| compound | symmetry | theory | mean Ca–neighbor distance (9 nearest neighbors) [Å] |
|---|---|---|---|
| monoclinic CaN₆ | No. 11 | HSE06 | 2.689 |